Simulation summary

Na<sub>3</sub>P (P6/mmm) / DFT-HSE06 (remark: doubtful: it includes the strain energy of another functional's geometry) / formation energy -0.3 eV/atom [measured: Na3P (Na3As type, P63/mmc): formation enthalpy -32 kcal/mol, or -0.347 eV/atom]
TiO<sub>2</sub> (Pna2<sub>1</sub>) / DFT-PBEsol / lowest optical phonon at the zone centre (negative if imaginary) 22.84 cm⁻¹
rhombohedral thallium tin triiodide (R3̄, no. 148) / rVV10 / elastic constant C13 16.38 GPa / elastic constant C33 16.71 GPa / elastic constant C44 3.06 GPa / Poisson's ratio (Hill average) 0.457 / longitudinal speed of sound in a polycrystal 1.922 km/s / transverse speed of sound in a polycrystal 0.542 km/s
CaNiOS (Cmc2<sub>1</sub>) / DFT-PBEsol / volume 15 Å³/atom
Au2ZrP2 (P-3m1) / MS2 / density of states within about 0.2 eV of the Fermi level 0.130 states/eV per atom
SbAsS<sub>2</sub>F<sub>2</sub> (Pmn2<sub>1</sub>) / r2SCAN+rVV10 / volume 18 Å³/atom
Pb<sub>2</sub>SnSe<sub>2</sub>Te (Immm) / DFT-PBEsol (remark: doubtful: it relaxed to a cell whose proportions differ from the given one's by over 8%) / volume 29 Å³/atom
Co3PdSi4 (R3) / MS2 (remark: doubtful: it includes the strain energy of another functional's geometry) / formation energy -0.3 eV/atom
AgAlTe2 (Pmn21), -0.8% biaxial strain in the (100) plane / DFT-HSE06 / calculated band gap 0.7 eV [measured: unstrained AgAlTe2 (I-42d): band gap 2.27 eV]
RbHS (Cmcm), at 3 GPa, started as Cmcm / DFT-PBEsol / calculated band gap 3.1 eV
Zr<sub>2</sub>N<sub>2</sub>Se (P6<sub>3</sub>/mmc) / HISS / calculated band gap 1.6 eV
SnVTe<sub>4</sub> (P-6m2) / optB86b-vdW / volume 28 Å³/atom
Ba<sub>2</sub>Ta<sub>2</sub>O<sub>7</sub> (Cmcm), at p = 20 GPa / DFT-HSE06 / calculated band gap 3.5 eV
ScLa (P-6m2) / DFT-r2SCAN / formation energy 0.1 eV/atom
ZrTaRu (I4mm) / DFT-PBEsol / bulk modulus 199 GPa
Na<sub>7</sub>TaO<sub>6</sub> (R3) / DFT-PBEsol (remark: without LO-TO splitting) / highest zone-center phonon 663 cm-1
KYF<sub>4</sub> (P4/mmm) / DFT-HSE06 / calculated smallest direct gap 9.183 eV
FeNiPd<sub>2</sub>P<sub>2</sub> (P-4m2) / PBEsol+DMFT / largest lasting moment of a d shell in the paramagnet 0.123 μB / largest instantaneous moment of a d shell 1.678 μB / mass enhancement of the quasiparticles 1.200
K2In2PbSn (P4mm) / BLYP (remark: doubtful) / density of states within about 0.4 eV of the Fermi level 0.363 states/eV per atom
BaScCuTe<sub>3</sub> (P2<sub>1</sub>/m) / PET-OMat-S (machine-learned potential) (remark: without LO-TO splitting) / highest zone-center phonon 218 cm-1
ordered Ba<sub>0.25</sub>Ca<sub>0.75</sub>Te (P4/mmm) / DFT (LDA) / electron effective mass 0.32 m_e
B<sub>5</sub>AlAs<sub>2</sub>Sb<sub>4</sub> (P3m1) / DFT-r2SCAN / formation energy 0.3 eV/atom
rock-salt YAs (Fm-3m) / DFT (LDA) / bulk modulus 88 GPa
Y<sub>6</sub>Pb<sub>3</sub>O<sub>2</sub> (I4/mmm) / DFT (LDA) / volume 23 Å³/atom